Calculated properties

Within PBEsol on HSE06 geometries, interstitial Mn in diamond cubic Si (Fd-3m) (charge 0, spin 3/2, about C3v symmetry, nucleus: Si with 4 Si at 2.36 to 2.42 Å and 1 Mn at 2.70 Å, 2.7 Å from the atom with the most spin, mean of 3 alike) is found to have a net spin within the atom's Voronoi cell of 0.018 electrons.